[BEEF-vdW on rescaled rev-vdW-DF2 geometries] Si_Mo substitutional defect in the outermost plane of the stepped Mo(321) facet (remark: the same calculation in rev-vdW-DF2 missed its lab check on pure metals): E_f(Si_Mo) with respect to solid Si and Mo = -1.84 eV, segregation energy relative to the equivalent site 4.0 Å below the surface (negative if this site is favored) = -1.47 eV
[harmonic transition-state theory on rev-vdW-DF2] IrF4* → IrF3* + F* on Al/Ir-terminated IrAl(110) (remark: this method missed its lab check on barriers; the saddle has no imaginary mode on a rigid slab; further bonds break past the saddle): log10(k_1/s⁻¹), forward step, T = 200 °C = 6.6, log10(k_1/s⁻¹), forward step, T = 300 °C = 7.9, log10(k_1/s⁻¹), forward step, T = 400 °C = 8.9, 300 °C reverse rate constant per site at unit coverages, log10(k/s⁻¹) = 4.6
[rev-vdW-DF2 with HSE06 band edges] zinc-blende BP (F-43m), interstitial Fe, with the pure elements as reservoirs (remark: a lower state may be missing; not checked against measurements): formation energy with the Fermi level at midgap = 3.14 eV, favored charge state for the Fermi level at the gap center = 0.00 e
[r2SCAN + Kubo-Greenwood on PBEsol geometries] amorphous Ru20Si80, melt-quenched, atoms at rest (remark: this method missed its lab check on glasses; the true value may be far higher, owing to localization; such Si-rich glasses come out far too low; not fully relaxed; a learned potential made the glass): residual resistivity = 376 μΩ·cm
[transition-state theory on ωB97M-V//r2SCAN+rVV10] hydroxylated α-cristobalite SiO2(101) with 4.9 single silanols per nm², reaction O-H* + Y(MeCp)3 → O-Y(MeCp)2* + MeCpH (first ligand exchange), cell cross-section 1.63 nm² parallel to the surface (remark: r2SCAN+rVV10 missed its lab check on barriers): log k (base 10, s⁻¹) referenced to the adsorbed state, T = 100 °C = 4.1, log k (base 10, s⁻¹) referenced to the adsorbed state, T = 200 °C = 5.9, log k (base 10, s⁻¹) referenced to the adsorbed state, T = 300 °C = 7.1, log k (base 10, s⁻¹) referenced to the adsorbed state, T = 400 °C = 7.9
[HISS] threefold-coordinated Ga with a dangling bond, bonded to two As and one O, near the interface of Al2O3 on the Ga-terminated GaAs(001) surface, 0.5 Å into the GaAs from interface 2, the lower cation-terminated (001) face of GaAs against Al2O3, total charge 0, reaction: Ga• + H2 → Ga-H + H (remark: one path at one site in one model; the released atom ends up bonded, not free; not checked against measurements): forward energy barrier = 0.65 eV, energy of the transition state relative to the final state = 0.76 eV, E_FS − E_IS = -0.11 eV
[r2SCAN ΔSCF on HSE06 geometries] Y2O3 on SiO2 (both amorphous), Si atom (bonded to 4 O at 1.62 to 1.66 Å; 0.2 Å into the amorphous Y2O3 from the interface) in a stack (remark: atoms' shifts narrowly missed their lab check; one small model of the interface; the frozen core made Si's shifts 12% too large in test molecules; includes this model's interface dipole): ΔE_B(Si 2p) referenced to the average line position inside the a-SiO2 layer = -1.53 eV
[RPBE at r2SCAN's lattice] cubic diamond (C), H–H complex (H_i–H_i), charge 0, C3v symmetry, local vibrational mode: the 3rd highest of 3, a bend or wag of H across its bond to C, 2-fold degenerate: harmonic frequency ω = 1843 cm-1
[r2SCAN] a-InGaZnO4 (cooling rate 3 K/ps), O atom (bonded to 1 In and 3 Zn; 2.88 Å from the defect) at an O vacancy (charge +2; the missing O was bonded to 1 In, 1 Ga and 1 Zn; nearest metals Zn at 2.2 Å, Ga at 2.5 Å, In at 2.7 Å, Ga at 3.2 Å and In at 3.4 Å) (remark: such values missed their lab check; a learned potential made the glass): NQCC C_Q for ¹⁷O = -2.57 MHz, electric-field-gradient (EFG) asymmetry η = 0.56
[LDA on r2SCAN+rVV10 geometries] a free-standing (10-10) film of 6 cation layers cut from wurtzite (P63mc) ZnO, 2×1 cell, with 2 × (O replaced by 2 F) on each face per 34 Å² cell (remark: not checked against measurements): E_surf (mean of both faces, relative to the crystal and free HF and H2O at 0 K) = -0.10 J m⁻², energy relative to the bulk wurtzite (P63mc) phase and free HF and H2O at 0 K = -17.8 meV per cation, ΔE_rxn per O exchanged for 2 F (clean-slab reference, HF consumed, H2O formed, negative if favored) = -1.295 eV, absolute electrostatic potential energy difference between the vacuum regions on either side of the slab = 0.00 eV
[r2SCAN+rVV10] isolated Ir atom on free-standing monolayer 1H-MoS2 containing a tilt grain boundary of misorientation angle 21.8° made of 5- and 7-membered rings with S-S homoelemental bonds, at the global energy minimum: d_⊥ from the sheet mid-plane = 0.00 Å, Bader effective charge of Ir, positive for electron loss = 0.01 e, μ_Ir (Hirshfeld) = 0.00 μ_B, net magnetic moment (spin) = 1 μ_B, r_min(Ir–S) = 2.28 Å, r_min(Ir–Mo) = 2.69 Å
[r2SCAN-D4//ωB97X-D3(BJ)] the gas-phase dissociative electron attachment e⁻ + SiF2ClI → SiFClI + F⁻ (remark: not checked against measurements): thermodynamic threshold energy at 0 K = 3.14 eV
[r2SCAN+rVV10] Si22C22O33H66 model of organosilicate glass (SiCOH) with a methyl-to-silicon ratio of 1, reaction Si-O + HF → Si-F + H-O of one molecule with one Si-O bond, pre-reactive complex for attack on Si with 3 O and 1 C neighbours, at one 1.63 Å bond chosen for a low-lying transition state, the departing O joined to 2 Si at 132° to the bond (remark: the glass is a bond-switching model): Bader charge on the attacked Si atom = 3.15 e, AIM charge on the departing oxygen atom = -1.63 e, net atomic charge of the molecule's F from Bader analysis = -0.80 e, Bader charge of the transferred hydrogen = 0.76 e
[r2SCAN-D4/SMD//B3LYP-D4 with no outer waters and a literature proton hydration energy] the aqueous equilibrium [Sc(HO2)(H2O)5]²⁺ ⇌ [Sc(HO2)(OH)(H2O)4]⁺ + H⁺, ligand, in any protonation state: peroxide (remark: the same calculation in ωB97M-V/SMD missed its lab check; the method's mean absolute error on like measurements is 4.0 log units): dissociation constant (pKa, 25 °C) = 3.9
[rev-vdW-DF2] hydroxylated monoclinic HfO2(-111), with 2.3 terminal OH and 2.3 bridging OH per nm², band of the Hf-Cl stretch of Cl bonded to two Hf (one mode per cell) at the reacting site after the step O-H* + O-HfCl3* → (O)2HfCl2* + HCl (earlier: HfCl4 binds at O-H and loses Cl as HCl), 1.3 nm² cell (remark: the product may have lower forms): avg. bond length (stretching bonds) = 2.385 Å
[optB88-vdW//rev-vdW-DF2] SiCl4 adsorbate on the Co/Si-terminated CoSi(100) facet (remark: the same calculation in rev-vdW-DF2 missed its lab check on binding energies): harmonic-oscillator adsorption free energy at 10 Pa, 200 °C = 0.49 eV, harmonic-oscillator adsorption free energy at 10 Pa, 300 °C = 0.73 eV, harmonic-oscillator adsorption free energy at 10 Pa, 400 °C = 0.96 eV
[PBEsol (partly with r2SCAN force constants) + T-matrix and Boltzmann transport] corundum (Al2O3), Ge replacing Al (GeAl), defect charge +1, conc. 1E20 cm-3, w/o free-carrier scattering, directional avg. (remark: the same calculation in r2SCAN missed its lab check on dopants that give free carriers; the defect's scattering is probably a little low): phononic thermal conductivity k_ph at 200 K = 55.5 W/(m·K), phononic thermal conductivity k_ph at 400 K = 22.8 W/(m·K), phononic thermal conductivity k_ph at 600 K = 14.9 W/(m·K)
[PBE0-D3(BJ)//ωB97X-D3(BJ)] gas-phase dissociative ionization e⁻ + MoCp(allyl) → Mo(allyl) + Cp⁺ + 2 e⁻ (remark: not checked against measurements; a ground state's spin is unsure): thermodynamic threshold energy at 0 K = 12.34 eV
[RPBE-D3//r2SCAN+rVV10] iPrOH adsorbed on 4H-SiC(0001), with one OH on each top Si atom, undissociated, 1.02 molecules/nm² (remark: not checked against measurements; an idealized termination): E_ads (negative for stable adsorption) = -0.47 eV
[r2SCAN+rVV10] single Ru atom adsorbed on a free-standing 1H-MoS2 monolayer containing one substitutional Re at one Mo site, as adsorbed, periodic sheet model with 81 atoms: HOMO energy relative to the vacuum level on the atom's side = -5.04 eV, ε_LUMO relative to E_vac on the atom's side = -4.61 eV
[r2SCAN+rVV10 on rev-vdW-DF2 geometries] clean Pt(111), ordered monolayer of the thiol C12H26S (R-SH → RS* + ½ H2, R = dodecyl), 4.28 molecules per square nanometre, with 2 in the computational cell (remark: not checked against measurements): energy change per molecule on reaction of the gas with the uncoated surface (negative if energy is released) = -2.67 eV, bare-substrate work function = 5.84 eV
[DD-r2SCAN] beta-Ga2O3 (C2/m), Te on O's site, on the O site with 3 Ga neighbours at a mean 1.91 Å, net spin 0 μB at charge +4 and 1 μB at charge +3 (remark: the same atoms are lower as another defect; a lower electronic state was found; one charge is never the lowest (negative U); an unsure charge correction; such values missed their lab check): reorganisation energy λ for q = +4, starting at the q = +3 equilibrium geometry = 2.11 eV
[r2SCAN] zinc-blende InP, interstitial H atom (H_i), charge +1, C3v symmetry, local vibrational mode: the 3rd highest of 4 found about its light atoms, 2-fold degenerate, in a phonon gap (remark: its lab check passed, but had no case like this; further local modes may be missing; less sure, as it changed much in a smaller cell): harmonic frequency ω = 282 cm-1
[harmonic transition-state theory on RPBE//rev-vdW-DF2] dissociation of adsorbed Nb(CH3)3 into adsorbed Nb(CH3)2 and CH3 on the Si-terminated NbSi2(10-12) surface (remark: a bond is so stretched that an adsorbate may be little more than its pieces; an earlier saddle may be higher; only an estimate, as no saddle converged): 300 °C reverse rate constant per site at unit coverages, log10(k/s⁻¹) = 5.9